- CsNaO$_{2}$Zn (C2/c, no. 15): r²SCAN total magnetic moment per atom 0.00 μB per atom
- Co$_{2}$GaMn$_{5}$ (Pmn2$_{1}$, no. 31): r²SCAN maximum local magnetic moment 3.52 Bohr magnetons, J$_{s}$ 0.00 T, Fermi-level spin polarization magnitude 0.0 %, energy of the lowest non-ferromagnetic order relative to the ferromagnetic state -102 meV per magnetic atom
- NaCo2O4 (P21/m): r2SCAN+U density ρ 4.52 g/cm^3, energy relative to the most stable decomposition products -14 meV atom⁻¹
- potassium hexafluoroprotactinate(V) (KPaF$_{6}$) (P$\bar{3}$1c, no. 163): r²SCAN density ρ 3.03 g/cm^3, energy relative to the most stable decomposition products 30 meV atom⁻¹, cohesive energy 5.39 eV per atom
- Cu$_{2}$I$_{2}$PtTe$_{2}$ (P$\bar{3}$m1, no. 164): r2SCAN+rVV10 cell volume per atom 26.7 Å3/atom
- magnesium hydrogen sulfate (Mg(HSO$_{4}$)$_{2}$) (P2$_{1}$/c, no. 14): DD-r2SCANH calculated band-gap energy 11.08 eV
- MgGeO3 perovskite (Pnma), no spin: r2SCAN+U ΔH$_{f}$ -2.25 eV per atom; vs lab value: MgGeO3 (phase not stated): formation enthalpy = -1208.3 kJ/mol (298 K)
- LiFe2OF5 (Cm): PBE+U ΔH$_{f}$ -2.54 eV per atom